Simulation summary

r2SCAN+rVV10 gives Si2N2O (110) with a Cu (001) overlayer an interface distance d_int of 1.78 Å. r²SCAN gives a crystalline TaW gate on amorphous HfO2 (remark: a learned potential made the glass) a Φm,vac (separated metal slab) of 4.766 eV and a work of adhesion Wad for rigid separation of 3.265 J m-2. r2SCAN+rVV10 gives the rock-salt MgO (100)/orthorhombic In4Se3 (010) interface an interface separation energy of 0.24 J m-2, a minimum atom–atom distance between film and substrate of 2.84 Å and an interfacial dipole of -0.74 eV. r²SCAN predicts that Sb on InAs(110) has a specific interface energy γi of 0.55 J m-2.